* triclinic C7H14NNaO9P2 (P-1): r2SCAN+rVV10 ⟨q_Bader⟩(Na) 0.89 e, ⟨q_Bader⟩(C) 0.06 e, ⟨q_Bader⟩(P) 3.62 e, ⟨q_Bader⟩(O) -1.43 e, ⟨q_Bader⟩(N) -1.40 e, ⟨q_Bader⟩(H) 0.41 e
* Mn2Au3Zn (Cmmm): r²SCAN ⟨q_Bader⟩(Mn) 0.99 e, ⟨q_Bader⟩(Au) -0.85 e, ⟨q_Bader⟩(Zn) 0.57 e
* triclinic C32H30Mn2N2O10 (P-1): r2SCAN+rVV10 ⟨q_Bader⟩(N) -1.35 e, ⟨q_Bader⟩(H) 0.14 e, ⟨q_Bader⟩(Mn) 1.57 e, ⟨q_Bader⟩(C) 0.26 e, ⟨q_Bader⟩(O) -1.29 e
* monoclinic Cu5Zn (C2/m): r²SCAN ⟨q_Bader⟩(Cu) -0.05 e, ⟨q_Bader⟩(Zn) 0.24 e
* LaZnInS3 (Pnma): r²SCAN ⟨q_Bader⟩(La) 1.94 e, ⟨q_Bader⟩(Zn) 0.90 e, ⟨q_Bader⟩(In) 0.70 e, ⟨q_Bader⟩(S) -1.18 e
* MgCo4In (F-43m): r²SCAN ⟨q_Bader⟩(Mg) 1.61 e, ⟨q_Bader⟩(Co) -0.43 e, ⟨q_Bader⟩(In) 0.12 e
* orthorhombic SrMgAu2 (Pnma): r²SCAN ⟨q_Bader⟩(Sr) 1.44 e, ⟨q_Bader⟩(Mg) 1.51 e, ⟨q_Bader⟩(Au) -1.48 e
* tetragonal VSiO(PO4)2 (P4/ncc): r2SCAN+U ⟨q_Bader⟩(V) 2.21 e, ⟨q_Bader⟩(Si) 3.37 e, ⟨q_Bader⟩(P) 3.92 e, ⟨q_Bader⟩(O) -1.49 e
* monoclinic ZnAsF5 (C2/c): r²SCAN ⟨q_Bader⟩(Zn) 1.54 e, ⟨q_Bader⟩(As) 2.09 e, ⟨q_Bader⟩(F) -0.73 e
* monoclinic RaU(PO4)2 (C2/c): r2SCAN+U ⟨q_Bader⟩(Ra) 1.76 e, ⟨q_Bader⟩(U) 2.77 e, ⟨q_Bader⟩(P) 3.87 e, ⟨q_Bader⟩(O) -1.53 e
* La2CrIr3As4 (P-4m2): r²SCAN ⟨q_Bader⟩(La) 1.60 e, ⟨q_Bader⟩(Cr) 0.79 e, ⟨q_Bader⟩(Ir) -0.87 e, ⟨q_Bader⟩(As) -0.34 e
* hexagonal HfAgZn (P-6m2): r²SCAN ⟨q_Bader⟩(Hf) 1.25 e, ⟨q_Bader⟩(Ag) -0.86 e, ⟨q_Bader⟩(Zn) -0.39 e
* tetragonal V3CrMn4 (P4/mmm): r²SCAN ⟨q_Bader⟩(V) 0.56 e, ⟨q_Bader⟩(Cr) 0.19 e, ⟨q_Bader⟩(Mn) -0.47 e
* monoclinic TiMn3 (Cm): r²SCAN ⟨q_Bader⟩(Ti) 1.20 e, ⟨q_Bader⟩(Mn) -0.40 e
* monoclinic V5Ru2 (C2/m): r²SCAN ⟨q_Bader⟩(V) 0.57 e, ⟨q_Bader⟩(Ru) -1.42 e
* orthorhombic Na2Mg2FeH8 (Pbam): r²SCAN ⟨q_Bader⟩(Na) 0.85 e, ⟨q_Bader⟩(Mg) 1.67 e, ⟨q_Bader⟩(Fe) 0.20 e, ⟨q_Bader⟩(H) -0.66 e
* monoclinic Sc2Cr2O7 (C2/m): r2SCAN+U ⟨q_Bader⟩(Sc) 2.14 e, ⟨q_Bader⟩(Cr) 2.06 e, ⟨q_Bader⟩(O) -1.20 e
* tetragonal KInCl2 (P4/mmm): r2SCAN+rVV10 ⟨q_Bader⟩(K) 0.86 e, ⟨q_Bader⟩(In) 0.76 e, ⟨q_Bader⟩(Cl) -0.81 e
* rhombohedral CaIr3Ge7 (R-3c): r²SCAN ⟨q_Bader⟩(Ca) 1.43 e, ⟨q_Bader⟩(Ir) -1.02 e, ⟨q_Bader⟩(Ge) 0.23 e
* orthorhombic WRuPd (Cmcm): r²SCAN ⟨q_Bader⟩(W) 0.81 e, ⟨q_Bader⟩(Ru) -0.45 e, ⟨q_Bader⟩(Pd) -0.36 e
* tetragonal La5Co2Zn (I4/mcm): r²SCAN ⟨q_Bader⟩(La) 0.87 e, ⟨q_Bader⟩(Co) -1.46 e, ⟨q_Bader⟩(Zn) -1.42 e
* Ca2Pd3P4 (I4/mmm): r²SCAN ⟨q_Bader⟩(Ca) 1.45 e, ⟨q_Bader⟩(Pd) -0.29 e, ⟨q_Bader⟩(P) -0.51 e
* triclinic NiV5(PO4)6 (P1): r2SCAN+U ⟨q_Bader⟩(Ni) 1.47 e, ⟨q_Bader⟩(V) 2.09 e, ⟨q_Bader⟩(P) 3.90 e, ⟨q_Bader⟩(O) -1.47 e
* Sc2CuAl3 (Pmm2): r²SCAN ⟨q_Bader⟩(Sc) 1.43 e, ⟨q_Bader⟩(Cu) -1.68 e, ⟨q_Bader⟩(Al) -0.39 e